crystal  system  theory  remark  stable charge state at the VBM of Al<sub>0.25</sub>Ga<sub>0.75</sub>N [e]  equilibrium charge state with E<sub>F</sub> at the conduction band edge of Al<sub>0.25</sub>Ga<sub>0.75</sub>N [e]
Al_Si near the SiO<sub>2</sub>/Al<sub>0.25</sub>Ga<sub>0.75</sub>N polar-face interfaces  Al<sub>0.25</sub>Ga<sub>0.75</sub>N(0001) metal face/a-SiO<sub>2</sub> interface 1, 2.4 Å into the SiO<sub>2</sub>, at a site bonded to 4 O  HISS  one site in one model; shallow levels aren't counted  1  -1
H interstitial near where Al<sub>2</sub>O<sub>3</sub> meets the (0001) face of Al<sub>0.25</sub>Ga<sub>0.75</sub>N  in a-Al<sub>2</sub>O<sub>3</sub>, 4.6 Å from interface 2 with the N face (000-1) of Al<sub>0.25</sub>Ga<sub>0.75</sub>N, relaxed with 1 O bond(s) at charge +1 and 2 Al bond(s) at charge -1  HISS  one site in one model; shallow levels aren't counted; its depth differs with its charge  1  -1